Computed values

| Compound | Symmetry | Case | Functional | Remark | Result |
|---|---|---|---|---|---|
| Bi6TeO12 | R-3, rhombohedral | for T = 600 K | r2SCAN+rVV10 | - | wavenumber below which modes carry 50% of the heat in a polycrystal with 100 nm grains 41 1/cm; wavenumber below which modes carry 90% of the heat in a polycrystal with 100 nm grains 191 1/cm |
| NaSm3GeS7 | P6_3, hexagonal | for T = 300 K | r²SCAN | - | median free path ℓ of the phonons that carry heat 44 nm; median phonon group velocity (heat-carrying modes) 2.6 km s⁻¹; τ_median of heat-conducting phonons 15 ps |
| SrSnV2O8 | C2/c, monoclinic | for T = 300 K | r²SCAN | - | force from third-order IFCs as % of that from second-order IFCs at classical thermal displacements 15; four-phonon percentage of the total scattering rate of heat-carrying phonons 15; off-diagonal contribution to lattice thermal conductivity in percent 21 |
| Bi5CuS8 | C2, monoclinic | for T = 300 K | r²SCAN | - | κ-weighted median phonon group velocity for transport along the least conductive direction 0.92 km s⁻¹; median relaxation time τ of the heat carriers in the most thermally resistive direction 21 ps |
| Ba2CaC6O6N6 | R-3 | at 600 K | r²SCAN | - | wavenumber below which modes carry 50% of the heat in a polycrystal with 100 nm grains 62 1/cm; wavenumber below which modes carry 90% of the heat in a polycrystal with 100 nm grains 172 1/cm |
| SrIn2 | P6_3/mmc, hexagonal | hole-type charge carriers | r2SCAN + SOC | The undoped crystal's own electrons and holes change the coefficient by 10 μV/K or more up to 10²⁰ per cm³ at 300 K, up to 10²⁰ at 600 K and up to 10²⁰ at 900 K, and the second set's often at heavier doping and lower temperature too. Those values, of which some even have their sign reversed, hang on the overlap, and on giving electrons and holes the same relaxation time. r2SCAN can close a real gap. HSE06 gives these bands no gap | S at carrier concentration 1e+18 cm⁻³ and T = 600 K -44 uV/K; S at carrier concentration 1e+19 cm⁻³ and T = 600 K -44 uV/K; S at carrier concentration 1e+20 cm⁻³ and T = 600 K -35 uV/K; S at carrier concentration 1e+21 cm⁻³ and T = 600 K 32 uV/K |
| ordered W0.5Mo0.5Se1.5S0.5 | P3m1, trigonal | - | r2SCAN+rVV10 | - | phonon free energy at 50 K 41 meV atom⁻¹; phonon free energy at 100 K 38 meV atom⁻¹; phonon free energy at 200 K 24 meV atom⁻¹; phonon free energy at 298 K 0.0 meV atom⁻¹; phonon free energy at 600 K -114 meV atom⁻¹; phonon free energy at 1000 K -325 meV atom⁻¹ |
| Cu2CrS4 | I-42m, tetragonal | - | r2SCAN+rVV10 | - | phonon free energy at 50 K 46 meV atom⁻¹; phonon free energy at 100 K 43 meV atom⁻¹; phonon free energy at 200 K 28 meV atom⁻¹; phonon free energy at 298 K 5 meV atom⁻¹; phonon free energy at 600 K -108 meV atom⁻¹; phonon free energy at 1000 K -315 meV atom⁻¹ |